[hybrid DFT (HSE06)] rutile TiO2 [P42/mnm], vacancy of O, charge 0, spin 1, about C1 symmetry, nucleus: Ti with 6 O at 2.00 to 2.03 Å, with the most spin (remark: not checked against measurements): C_Q(⁴⁷Ti) = 36.3 MHz, EFG asymmetry parameter η = 0.05
[PBEsol on HSE06 geometries] tetragonal SrTiO3 [I4/mcm, #140], point defect Al_{Ti}, charge 0, spin 1/2, about C1 symmetry, nucleus: Ti with 6 O at 1.82 to 2.16 Å, 2.16 Å from the atom with the most spin (remark: this charge is never the stable one; some of the distortion may be the host's own; the sign means little, as η is near 1): C_Q(⁴⁷Ti) = 8.24 MHz
[PBEsol on HSE06 geometries] 4H-SiC, Ti_{Si}–Vac_{C} center, 4H polytype, charge -1, spin 1/2, on the hexagonal site of C and the quasi-cubic site of Si, about Cs symmetry, nucleus: Ti with 3 C at 2.07 to 2.19 Å and 1 Si at 2.63 Å, part of the defect and with the most spin (remark: not checked against measurements): C_Q(⁴⁷Ti) = -6.09 MHz
[DD-PBE0 on HSE06 geometries] beta-Si3N4, point defect Ti_{Si}, charge -2, spin 1, about Cs symmetry, nucleus: Ti with 5 N at 1.96 to 2.67 Å, part of the defect and with the most spin (remark: not checked against measurements; the sign means little, as η is near 1): C_Q(⁴⁷Ti) = -28.8 MHz